First-principles data

double perovskite MoCaBa2O6 was studied in PET-MAD-S 1.6 (machine-learned potential), where its Voigt–Reuss–Hill shear modulus equals 66.29 GPa, its Young's modulus (Voigt–Reuss–Hill average) equals 167.0 GPa, its C11 equals 239.0 GPa, its C12 equals 54.49 GPa, its C44 equals 53.01 GPa and its isotropic Poisson ratio (VRH) equals 0.260.